Computed values

With LDA (VWN), we obtain for CoNi3Si8 (P4/mmm) a calculated E_gap of 0.0 eV.